PET-MAD-S 1.6 (machine-learned potential) predicts that a neutral He interstitial in Ca2AuGa [Fm-3m] (32-atom cell, from the pure elements) has an energy of formation of 1.62 eV.
DFT-HSE06 gives the point defect V_Sb⁰ (5-fold site) in Ba2Pd4SnSb3 [P-4m2, tetragonal] (30-atom cell, from the pure elements) (remark: doubtful: it includes the strain energy of another functional's geometry) an energy of formation of 1.90 eV.
DFT-HSE06 predicts that the point defect Mo_Y⁰ (site 1 of 2) in Y2SiMoO8 [C2, monoclinic] (24-atom cell, from the pure elements) (remark: doubtful: it includes the strain energy of another functional's geometry) has an energy of formation of 6.97 eV.
MACE-MPA-0 (machine-learned potential) predicts that the point defect V_P⁰ (site 1 of 5) in In3Al3P5Sb [Cm, monoclinic] (36-atom cell, from the pure elements) has an energy of formation of 3.23 eV.
DFT-HSE06 predicts that the point defect V_As⁰ (site 2 of 2) in In6PAs2Sb3 [Cm, monoclinic] (24-atom cell, from the pure elements) (remark: doubtful: it includes the strain energy of another functional's geometry) has an energy of formation of 2.53 eV.
DFT-r2SCAN gives the point defect V_Al⁰ in MgY2Al [P4/mmm, tetragonal] (32-atom cell, from the pure elements) an energy of formation of 2.39 eV.
HSE06+D3(BJ) predicts that the point defect Cu_As⁰ in CuAsSe2 [Pnma, orthorhombic] (32-atom cell, from the pure elements) (remark: doubtful: it includes the strain energy of another functional's geometry) has an energy of formation of 0.96 eV.
DFT-r2SCAN gives the point defect Si_i⁰ in Y8Si3PTe4 [R-3m, rhombohedral] (32-atom cell, from the pure elements) an energy of formation of 2.47 eV.